Simulation summary

ZrTi₂N₃(100) (space group C2/m, #12), 19.6 Å film
functional: r2SCAN meta-GGA
mean density of states in a window of roughly ±0.2 eV centred on E_F: 0.373 states/eV per atom

Mn3As2 (space group C2/m), (010) surface, 6.9 Å film
functional: DFT (PBEsol)
mean density of states in a window of roughly ±0.2 eV centred on E_F: 0.787 states/eV per atom
spin polarization near E_F: -6.41 %
largest local spin magnetic moment μ_spin: 3.086 Bohr magnetons

Ti₄NbN₅(001) (space group Immm, #71), 22.6 Å film
functional: DFT-LDA
mean density of states in a window of roughly ±0.2 eV centred on E_F: 0.418 states/eV per atom

MnFeP2S6 (space group C2), sheet, 2 layers
functional: r2SCAN+rVV10
mean density of states in a window of roughly ±0.2 eV centred on E_F: 0.429 states/eV per atom
spin polarization near E_F: -80.69 %
largest local spin magnetic moment μ_spin: 4.326 Bohr magnetons

quaternary Heusler VFeCoAl (space group F-43m), (110) surface, 6.0 Å film
functional: DFT (PBEsol)
mean density of states in a window of roughly ±0.2 eV centred on E_F: 0.838 states/eV per atom
spin polarization near E_F: -5.63 %
largest local spin magnetic moment μ_spin: 0.727 Bohr magnetons

Heusler MnNi₂Sb(110), 6.3 Å film
functional: RPBE
mean density of states in a window of roughly ±0.2 eV centred on E_F: 0.810 states/eV per atom
spin polarization near E_F: -17.02 %
largest local spin magnetic moment μ_spin: 4.193 Bohr magnetons

CdAl₂(100) (space group Immm, #71), 4.3 Å film
functional: RPBE
remark: doubtful
mean density of states in a window of roughly ±0.2 eV centred on E_F: 0.700 states/eV per atom

Ti₄Al₂CN(112̄0) (space group P3̄m1, #164), 7.6 Å film
functional: DFT (PBE)
mean density of states in a window of roughly ±0.2 eV centred on E_F: 0.749 states/eV per atom

Ag (space group Fm-3m), (001) surface, 16.0 Å film
functional: SCC-DFTB (tight binding)
mean density of states in a window of roughly ±0.2 eV centred on E_F: 0.331 states/eV per atom

V₂AlC MAX phase(101̄0) (space group P6₃/mmc, #194), 12.6 Å film
functional: DFT-LDA
mean density of states in a window of roughly ±0.2 eV centred on E_F: 0.765 states/eV per atom

ZrFePdSi₂(100) (space group I4̄m2, #119), 7.7 Å film
functional: DFT (PBEsol)
remark: doubtful
mean density of states in a window of roughly ±0.2 eV centred on E_F: 0.868 states/eV per atom

Ni₂TlS₂(100) (space group I4/mmm, #139), 7.4 Å film
functional: r2SCAN meta-GGA
mean density of states in a window of roughly ±0.2 eV centred on E_F: 0.927 states/eV per atom

LaMnSi₂(001) (space group Cmcm, #63), 8.0 Å film
functional: DFT (PBEsol)
mean density of states in a window of roughly ±0.2 eV centred on E_F: 0.640 states/eV per atom
spin polarization near E_F: -11.67 %
largest local spin magnetic moment μ_spin: 2.670 Bohr magnetons

alpha-Ti(0001), 4.6 Å film
functional: DFT-LDA
mean density of states in a window of roughly ±0.2 eV centred on E_F: 1.879 states/eV per atom

RuRh (space group R-3m)
functional: DFT (PBEsol)
mean density of states in a window of roughly ±0.2 eV centred on E_F: 0.978 states/eV per atom
average Fermi velocity: 6.278 10⁵ m/s

BaCu₂As₂(101) (space group I4/mmm, #139), 3.9 Å film
functional: r2SCAN meta-GGA
mean density of states in a window of roughly ±0.2 eV centred on E_F: 0.333 states/eV per atom

Au2Ag (space group P-3m1)
functional: DFT-LDA
mean density of states in a window of roughly ±0.2 eV centred on E_F: 0.272 states/eV per atom
average Fermi velocity: 12.82 10⁵ m/s

RhPtPb₄(110) (space group Cmme, #67), 7.6 Å film
functional: DFT (PBE)
mean density of states in a window of roughly ±0.2 eV centred on E_F: 0.752 states/eV per atom

NbWO₄(100) (space group P4̄2₁m, #113), 9.9 Å film
functional: DFT (PBE)
remark: doubtful
mean density of states in a window of roughly ±0.2 eV centred on E_F: 0.224 states/eV per atom

TiTaRuCo(110) (space group P4mm, #99), 4.4 Å film
functional: DFT (PBE)
mean density of states in a window of roughly ±0.2 eV centred on E_F: 0.829 states/eV per atom
largest local spin magnetic moment μ_spin: 0.000 Bohr magnetons

PtGe₂ (space group Pnnm, #58)
functional: DFT (PBE)
mean density of states in a window of roughly ±0.2 eV centred on E_F: 0.372 states/eV per atom

beta-tin Si (space group I41/amd), (001) surface, 22.4 Å film
functional: DFT (PBE)
mean density of states in a window of roughly ±0.2 eV centred on E_F: 0.373 states/eV per atom

CoFe (space group Cmmm), (100) surface, 5.6 Å film
functional: LDA (VWN)
mean density of states in a window of roughly ±0.2 eV centred on E_F: 1.216 states/eV per atom
spin polarization near E_F: -56.72 %
largest local spin magnetic moment μ_spin: 2.807 Bohr magnetons

TiSb₂(101) (space group I4/mcm, #140), 4.3 Å film
functional: DFT (PBEsol)
mean density of states in a window of roughly ±0.2 eV centred on E_F: 0.938 states/eV per atom